Calculated properties

When Cl on C's site next to interstitial F in 4H-SiC (P63mc) (on the hexagonal site of C, net spin 0 μB at charge 0 and 1 μB at charge -1, in a metastable form at charge 0) is calculated with DD-r²SCAN (remark: a lower electronic state was found; the carrier changes its orbital on the way; from an extrapolated curve; such barriers missed their lab check, and real ones can be far lower), the electron capture barrier Eb (classical, CCD, initial charge state q = 0) is 0.00 eV.
When a Zn atom (bonded to 4 O; 3.71 Å from the defect) at an O vacancy holding one H (charge +1; as H on metal; the missing O was bonded to 3 In and 1 Zn; nearest metals In at 1.8 Å, Zn at 2.0 Å, In at 2.2 Å, Ga at 3.5 Å and Zn at 3.7 Å) in amorphous In-Ga-Zn-O (In:Ga:Zn = 2:1:2) is calculated with LAK on r²SCAN geometries (remark: such values missed their lab check; a learned potential made the glass; includes a lasting rearrangement of the glass), the ⁶⁷Zn quadrupole coupling constant (C_Q) is 25.3 MHz.
We ran r²SCAN+rVV10 on the band of the Al-N stretch of NH2 bonded to Al (the higher in wavenumber of 2 such; one mode per cell) at the reacting site before the step N-H* + MoO2Cl2 → N-MoO2Cl* + HCl on AlN(101̄0) with NH₂ and H coadsorbed one per site on all first-layer Al and N atoms respectively (slab model with a cell area of 0.9 nm²) (remark: less sure, as it couples to atoms that were held) and found that its harmonic frequency ω is 764 1/cm and its harmonic wavenumber after deuteration (H → D) is 728 1/cm.
We ran r²SCAN+rVV10//rev-vdW-DF2 on the reaction Ti(CH3C(CH3)O)* → Ti* + CH3C(CH3)O* on Si/Ti-terminated C54-TiSi2(131) (axes a < b < c) (remark: the same calculation in rev-vdW-DF2 missed its lab check) and found that its activation energy (Ea) relative to the adsorbed reactant state is 1.51 eV.
We ran DFT-r2SCAN on hafnium disilicide (Cmcm, no. 63) (C49 structure, axes c < a < b, in shear on (010) along [100], other stresses relaxed) and found that its small-strain shear modulus is 119 GPa.
When 2H-WS₂:N (P63/mmc, [N] = 3.7×10²⁰ cm⁻³, 1% of S sites) (layered crystal in bulk form, neutral dopant superlattice, r2SCAN+rVV10 cell parameters of the undoped host, SOC excluded) is calculated with TASK on r²SCAN+rVV10 geometries (remark: not checked against measurements), the EV − EF (undoped host with the same number of holes in jellium) is 0.279 eV.
We ran DFT-r2SCAN on monolayer Al₂O₃ in the α-In₂Se₃ structure (polar starting point (bottom metal in tetrahedra, top metal in octahedra), relaxed) (remark: not checked against measurements; another form is lower than the polar one; the conduction edge is a shallow state that may depend on the vacuum's width) and found that its CBM energy referenced to the top-surface vacuum level is -5.873 eV.
We ran r²SCAN on r²SCAN+rVV10 geometries on the adsorbed product of the step O-H* + GaMe3 → O-GaMe2* + CH4 on Si(100)-(2×1), with one OH and one H on each dimer, and every OH on the same side of the row (coverage 0.85 per nm²) (remark: the surface is metastable, as it has a lower form; the product may have lower forms) and found that its ΔVL on adsorption with respect to the adsorbate-free substrate is -0.06 eV.
We ran r²SCAN+rVV10 on rock salt GaN with Zn on 25% of the cation sites and W on 8.33% of the cation sites (stress-free, one quasi-random Ga32Zn12W4N48 cell) and found that its effective coordination number of Ga is 5.7, its average bond length of Ga is 2.102 Å, its effective coordination number of Zn is 5.8, its average bond length of Zn is 2.189 Å, its effective coordination number of W is 4.8 and its average bond length of W is 1.977 Å.
We ran DFT-PBEsol on ZrO₂, polar orthorhombic phase (Pca21) ((011) thin film, +2% biaxial misfit strain, collective polarization reversal with O²⁻ moving across the cation layers, via space group Pbcm) (remark: the same calculation in r2SCAN+rVV10 missed its lab check; real films switch at far lower fields) and found that its forward-switching intrinsic Ec, from the steepest gradient of the energy–polarization path is 13.7 MV/cm and its intrinsic switching field from the maximum slope of the energy path, backward is 13.7 MV/cm.
We ran DFT-r2SCAN on C on As's site next to Sn on In's site in CuAu-I ordered InGaAs2 (P-4m2) (In and Ga in alternate (001) planes (the real alloy is mostly random), charge 0, atom: C with 2 Ga at 2.07 Å, 1 Sn at 2.21 Å and 1 In at 2.29 Å, part of the defect) and found that its C Bader charge q (ground state) is -1.23 e.
When the reaction Si-O + HCl → Si-Cl + H-O of one molecule with one Si-O bond in amorphous SiOₓ with x = 1.75 (modelled as Si40O70) (at one 1.62 Å bond picked as typical, with the attacked Si bonded to 4 O, and the leaving O to 2 Si at an angle of 127° to the bond, at the transition state) is calculated with r²SCAN+rVV10 (remark: the glass is a bond-switching model), the distance between the attacked Si and the leaving O is 1.82 Å, the interatomic distance from the attacked Si center to the Cl of the reacting molecule is 2.46 Å, the distance d(Cl–H) between the molecule's Cl and the H being transferred is 1.81 Å and the separation between the departing oxygen and the hydrogen being transferred is 1.03 Å.
When the tetragonal polymorph of ZrO₂ (P42/nmc) with 6.25% of its cation sites taken by Ca and 6.25% by Mo (zero external stress, random alloy modelled by one Zr₂₈Ca₂Mo₂O₆₄ SQS) is calculated with r²SCAN+rVV10 (remark: this method missed its lab check), the mean static dielectric constant at fixed strain is 37.1, the smallest principal value of εr^S (static) is 22.8, the intermediate principal low-frequency dielectric constant at constant strain, ionic plus electronic is 42.3 and the highest principal static relative permittivity at constant strain is 46.2.
We ran PBEsol ΔSCF on r²SCAN+rVV10 geometries on a Si atom (in Cl2HSi; bonded to H and 2 Cl, and to N of the surface) of reacted SiHCl3 (split into Cl2HSi (on Ga and N) and Cl (on Ga)) on bare GaN(10-10) (coverage 1.01 per nm²) (remark: not checked against measurements; other products may be lower) and found that its EB(Si 2p3/2) − EB(Si 2p3/2 of gaseous SiHCl₃, site bonded to H and 3 Cl) is -2.00 eV.
When WC (P-6m2) (WC-type structure, in uniaxial strain normal to (11-20), lateral lattice held) is calculated with DFT-r2SCAN, the volume change at 18% tensile strain is 18.0 %, the volume change at 21% tensile strain is 21.0 %, the volume change at 24% tensile strain is 24.0 %, the volume change at 27% tensile strain is 27.0 %, the volume change at 30% tensile strain is 30.0 % and the volume change at 33% tensile strain is 33.0 %.
We ran ωB97M-V/SMD//B3LYP-D4 with 12 explicit outer waters plus a DLPNO-CCSD(T) correction found without them on the aqueous equilibrium [Pt(C2O4)(H2O)2] ⇌ [Pt(C2O4)(OH)(H2O)]⁻ + H⁺ (ligand, in any protonation state: oxalate) (remark: the same calculation in ωB97M-V/SMD missed its lab check; the method's mean absolute error on like measurements is 1.9 log units) and found that its dissociation constant (pKa, 25 °C) is 5.6.
We ran HSE06 on r²SCAN geometries on a Ga atom (bonded to 4 O; 2.34 Å from the defect) at interstitial H (charge -1; as H on metal; nearest metals In at 1.8 Å, Zn at 1.9 Å, Ga at 2.3 Å, In at 2.6 Å and In at 3.5 Å) in amorphous In-Ga-Zn-O (In:Ga:Zn = 2:3:1) (remark: such values missed their lab check; a learned potential made the glass; usually not the lowest form at this charge; includes a lasting rearrangement of the glass) and found that its ⁷¹Ga QCC (C_Q) is 19.9 MHz.
When an In atom (neighbours O at 2.06, 2.12, 2.19, 2.20 and 2.20 Å; nearest metal In at 3.24 Å) in a-In₂O₃ (undefected host, quenched structure no. 6) is calculated with r²SCAN ΔSCF (remark: not checked against measurements; a learned potential made the glass), the In 3d core-level binding energy shift relative to the In average in the defect-free film is 0.18 eV.
When Ruddlesden-Popper Sr₅Ti₄O₁₃ with 1 Sr replaced by La and 1 Ti replaced by Sc per 2 formula units (lowest-energy configuration found, zero stress, space group P1) is calculated with DD-PBE0 on r²SCAN+rVV10 geometries (remark: not checked against measurements), the calculated Eg is 3.5 eV.
We ran optB88-vdW//rev-vdW-DF2 on the reaction Cu(hfac)(cod)(g) + 5/2 H2(g) + 4 O2(g) → Cu(s) + cod(g) + 5 CO2(g) + 6 HF(g) (cod: 1,5-cyclooctadiene, hfac: hexafluoroacetylacetonate) (remark: this method missed its lab check, putting depositions too far uphill) and found that its ΔE_rxn (electronic) is -19.16 eV, its ΔG_rxn (200 °C, each gas at 1 bar) is -22.23 eV, its ΔG_rxn (300 °C, each gas at 1 bar) is -22.92 eV and its ΔG_rxn (400 °C, each gas at 1 bar) is -23.60 eV.
We ran rev-vdW-DF2 on MoCp(CO)2(NO) adsorbed on Mo(110) precovered with 6.8 O per nm² (periodic surface cell of 1.75 square nanometres) (remark: an adsorbed state may be short-lived) and found that its net adsorbate charge (Bader partitioning of the electron density) is -2.59 e, its work function shift upon adsorption is -0.55 eV and its ω_max of the adsorbate (harmonic) is 3157 1/cm.
We ran HSE06 on r²SCAN geometries on a Zn atom (bonded to 5 O; 3.78 Å from the defect) at interstitial H (charge -1; as H on metal; nearest metals Zn at 1.7 Å, In at 1.9 Å, Zn at 2.6 Å, In at 3.2 Å and In at 3.3 Å) in amorphous In-Ga-Zn oxide (In:Ga:Zn = 5:1:3) (remark: such values missed their lab check; a learned potential made the glass; usually not the lowest form at this charge; includes a lasting rearrangement of the glass) and found that its ⁶⁷Zn quadrupole coupling constant (C_Q) is -7.6 MHz.
We ran DFT-HSE06 on amorphous In-Mg-Zn-O (In:Mg:Zn = 3:1:2) (remark: a learned potential made the glass; not checked against measurements) and found that its In contribution to the CBM is 31 %, its Mg contribution to the CBM is 4 %, its Zn contribution to the CBM is 14 % and its O contribution to the CBM is 51 %.
We ran DD-r²SCAN on an osmium-for-zinc substitution in wurtzite zinc oxide (P6₃mc, no. 186) (ground-state configuration in each charge state) (remark: not checked against measurements) and found that its lowest diagonal component of the elastic dipole tensor in its principal axes, for charge state +2 and a Fermi level at the valence band edge (positive if it swells the crystal) is 7.0 eV, its middle principal elastic dipole moment at charge +2, Fermi level at VBM (sign convention: positive expands the crystal) is 12.7 eV and its highest elastic dipole principal value for the defect with charge +2, Fermi level at the top of the valence band (expansion positive) is 12.7 eV.
We ran r²SCAN on HSE06 geometries on a pair made of a substitutional beryllium dopant and a substitutional beryllium dopant in cubic diamond (carbon) (charge +1, spin 1/2, about Cs symmetry, nucleus: C with 3 C at 1.50 to 1.53 Å and 1 Be at 1.86 Å, 2.71 Å from the atom with the most spin, mean of 2 alike) and found that its N↑ − N↓ in the atom's Voronoi cell is 0.097 electrons.
When the Ru(cymene)(chd)/H₂ thermal ALD process for Ru on Ru(101̄5) (doses: 10 Pa for 2 s then 100 Pa for 10 s, with 5 s purges, chd: 1,3-cyclohexadiene, cymene: p-cymene) is calculated with a mean-field microkinetic model on r²SCAN+rVV10//rev-vdW-DF2 (worse than guessing on published processes) (remark: this model missed its lab check; every site acts as a step edge in the model; the precursor already loosens a ligand as it lands; the model has no sink for the precursor's carbon, so any that stays limits growth; no growth of Ru; that may be false, as this functional puts deposition too far uphill), the net Ru atom uptake per ALD cycle at 100 °C is 0.014 atoms/nm².
We ran PBEsol (partly with r²SCAN force constants) + T-matrix and Boltzmann transport on a vanadium-for-indium substitution in zinc-blende indium arsenide (charge q = 0, 2S = 2) (remark: the same calculation in r2SCAN missed its lab check; leaves out scattering by the defect's spin or reorientation; the host's gap nearly or wholly closes in this functional) and found that its defect density threshold for 10% suppression of κph at T = 300 K is 2.1e+19 per cm³ and its defect density threshold for 50% suppression of κph at T = 300 K is 3.6e+20 per cm³.
We ran r²SCAN+rVV10 on rescaled PBEsol geometries on the step along [010] on the (100) surface of W (Im-3m) (unreconstructed, one layer high, from the vicinal (501) surface with terraces 7.9 Å wide) (remark: this method missed its lab check; the unreconstructed terrace may be unstable against steps) and found that its formation energy per step-edge period is -125 meV and its formation energy per unit length of step edge is -39.4 meV/Å.
When a vacancy of O next to a vacancy of Si in ZrSiO4 (I41/amd) (charge -3, spin 1/2, about Cs symmetry, nucleus: Zr with 7 O at 2.00 to 2.36 Å, 3.71 Å from the atom with the most spin) is calculated with DFT-HSE06 (remark: not checked against measurements; the sign means little, as η is near 1), the quadrupole interaction constant eQV_zz/h for zirconium-91 is -48.2 MHz and the quadrupole asymmetry parameter is 0.97.
When a pair made of a copper-for-gallium substitution and a nitrogen-for-arsenic substitution in zinc-blende gallium arsenide (F4̄3m, no. 216) (charge -2, atom: Cu with 1 N at 2.10 Å and 3 As at 2.46 to 2.47 Å, part of the defect) is calculated with r²SCAN ΔSCF (remark: such values missed their lab check, which had only other elements; one k-point can split like atoms by about 0.3 eV), the Cu 2p XPS chemical shift vs. Cu on the Ga site (q = -2) is -0.27 eV, the initial-state term of ΔEB(Cu 2p) (reference: Cu on the Ga site, defect charge -2) is -0.47 eV and the final-state component of the Cu 2p CLS (vs. Cu_Ga with q = -2) is 0.20 eV.
When the reaction O-H* + InMe3 → O-InMe2* + CH4 (first ligand exchange) on hydroxylated rutile SnO₂(110) with 4.7 terminal and 4.7 bridging OH groups per nm² (1.29 nm² simulation cell) is calculated with RPBE//r²SCAN+rVV10 (remark: r2SCAN+rVV10 missed its lab check on barriers; other bonds change too; sensitive to the slab's thickness), the ΔE‡ (from the adsorbed state) is 0.50 eV, the apparent activation energy (TS relative to the separated reactants) is 0.66 eV, the reverse barrier from the adsorbed products is 1.84 eV and the max(Ej − Ei) over all states i and later states j of the reaction path, including the desorbed state is 0.66 eV.
When a molybdenum-for-titanium substitution in antiferrodistortive strontium titanate (charge -1, spin 3/2, about C4h symmetry, nucleus: Ti with 6 O at 1.88 to 1.99 Å, 3.9 Å from the atom with the most spin, mean of 6 alike) is calculated with PBEsol on HSE06 geometries (remark: hardly checked against measurements for such a metal; some of the distortion may be the host's own; the orbital term is left out, and may be large), the ⁴⁷Ti anisotropic hyperfine coupling b (A∥ = a + 2b) is -0.30 MHz.